{"formula": "pristine Ru(0001)", "case": "reaction [C8H17O3P]H* + HfCp(NMe2)3 → [C8H17O3P]Hf(C5H5)(NMe2)2* + HNMe2 (HfCp(NMe2)3 = (cyclopentadienyl)tris(dimethylamido)hafnium) at a full inhibitor layer of octylphosphonic acid (bound by OctPO3H2 → PC8H18O3* + ½ H2; 5.7 per nm²), less one molecule per cell,, 1.57 nm² supercell, gas pressure 10 Pa", "xc": "transition-state theory on r2SCAN+rVV10", "remark": "not checked against measurements; from a constrained structure, not a true saddle; the final products' energy is unknown; the reference layer relaxed to a lower form; with estimated vibrations", "log10(r_net / s⁻¹) per site at 150 °C, competing reactions neglected": -75.7, "log10(r_net / s⁻¹) per site at 250 °C, competing reactions neglected": -62.6, "log10(r_net / s⁻¹) per site at 350 °C, competing reactions neglected": -53.6}
{"formula": "pristine W(110)", "case": "reaction SiH(NMe2)3 → SiH(NMe2)2* + NMe2* (SiH(NMe2)3 = tris(dimethylamino)silane) at a full inhibitor layer of butanethiol (bound by BuSH → C4H9S* + ½ H2; 6.1 per nm²), less one molecule per cell,, 1.48 nm² supercell, gas pressure 10 Pa", "xc": "transition-state theory on optB88-vdW//r2SCAN+rVV10", "remark": "not checked against measurements; from a constrained structure, not a true saddle; the final products' energy is unknown; the inhibitors move aside, over an unknown barrier; the reference layer relaxed to a lower form; with estimated vibrations", "log10(r_net / s⁻¹) per site at 150 °C, competing reactions neglected": -55.7, "log10(r_net / s⁻¹) per site at 250 °C, competing reactions neglected": -45.9, "log10(r_net / s⁻¹) per site at 350 °C, competing reactions neglected": -39.1}
{"formula": "amorphous SiO2 with 4.1 OH per nm²", "case": "reaction O-[C3H9Si]* + GaMe3 → O-GaMe2* + [C3H9Si]Me (GaMe3 = trimethylgallium) at a full inhibitor layer of (dimethylamino)trimethylsilane (bound by SiMe3(NMe2) + H* → SiC3H9* + C2H7N; 2.8 per nm²), 1.45 nm² cell, gas at 10 Pa", "xc": "transition-state theory on r2SCAN+rVV10", "remark": "not checked against measurements; one patch of a glass that a learned potential made; the slab has a lower form; with estimated vibrations", "log10(r_net / s⁻¹) per site at 150 °C, competing reactions neglected": -22.5, "log10(r_net / s⁻¹) per site at 250 °C, competing reactions neglected": -18.8, "log10(r_net / s⁻¹) per site at 350 °C, competing reactions neglected": -16.2}
{"formula": "a-HfO2 (6.7 OH/nm²)", "case": "reaction [C4H9S]* + LaCp3 → C5H5* + [C4H9S]La(C5H5)2* (LaCp3 = tris(cyclopentadienyl)lanthanum) at a full inhibitor layer of butanethiol (bound by BuSH + OH* → C4H9S* + H2O; 3.3 per nm²), 1.19 nm² supercell, gas pressure 10 Pa", "xc": "transition-state theory on rev-vdW-DF2//r2SCAN+rVV10", "remark": "not checked against measurements; an unconfirmed saddle; in the adsorbed product the ligand only bridges to the surface; one patch of a glass that a learned potential made; the product can fall back, so it assumes a further step that takes 1 s; with estimated vibrations", "log10(r_net / s⁻¹) per site at 150 °C, competing reactions neglected": -11.0, "log10(r_net / s⁻¹) per site at 250 °C, competing reactions neglected": -11.8, "log10(r_net / s⁻¹) per site at 350 °C, competing reactions neglected": -12.4}
{"formula": "bare Cu(100)", "case": "reaction Hf(NMe2)4 → Hf(NMe2)3* + NMe2* (Hf(NMe2)4 = tetrakis(dimethylamido)hafnium) at a full inhibitor layer of butanethiol (bound by BuSH → C4H9S* + ½ H2; 5.9 per nm²), 1.01 nm² cell, gas at 10 Pa", "xc": "transition-state theory on rev-vdW-DF2//r2SCAN+rVV10", "remark": "not checked against measurements; a surface atom is drawn up, over an unknown barrier; from a constrained structure, not a true saddle; its electronic state is in doubt; the final products' energy is unknown; with estimated vibrations", "log10(r_net / s⁻¹) per site at 150 °C, competing reactions neglected": -44.1, "log10(r_net / s⁻¹) per site at 250 °C, competing reactions neglected": -36.7, "log10(r_net / s⁻¹) per site at 350 °C, competing reactions neglected": -31.6}
{"formula": "TiN(111), with a full layer of NH in the places of the next N", "case": "reaction N-H* + Ru(dmbd)(CO)3 → N-Ru(CO)3(dmbd·H)* (Ru(dmbd)(CO)3 = tricarbonyl(2,3-dimethylbutadiene)ruthenium), 0.93 nm² cell, gas at 10 Pa", "xc": "transition-state theory on optB88-vdW//r2SCAN+rVV10", "remark": "r2SCAN+rVV10 missed its lab check on sticking probabilities; a structure isn't fully relaxed; crowded by its periodic images; the path was followed in a higher electronic state; the product can fall back, so it assumes a further step that takes 1 s; with estimated vibrations", "log10(r_net / s⁻¹) per site at 150 °C, competing reactions neglected": -18.6, "log10(r_net / s⁻¹) per site at 250 °C, competing reactions neglected": -17.5, "log10(r_net / s⁻¹) per site at 350 °C, competing reactions neglected": -16.7, "log10(r_net / s⁻¹) per site at 450 °C, competing reactions neglected": -16.2}
{"formula": "(0001) face of beta-Si3N4 carrying 6.0 silicon-hydrogen bonds and 6.0 NH groups per square nanometre", "case": "reaction Si-H* + RuCp2 → Si-Ru(C5H5)* + CpH (RuCp2 = bis(cyclopentadienyl)ruthenium), 1.50 nm² supercell, gas pressure 10 Pa", "xc": "transition-state theory on r2SCAN+rVV10", "remark": "this method missed its lab check on sticking probabilities; a lower path may exist", "log10(r_net / s⁻¹) per site at 150 °C, competing reactions neglected": -24.1, "log10(r_net / s⁻¹) per site at 250 °C, competing reactions neglected": -19.6, "log10(r_net / s⁻¹) per site at 350 °C, competing reactions neglected": -16.4, "log10(r_net / s⁻¹) per site at 450 °C, competing reactions neglected": -14.1}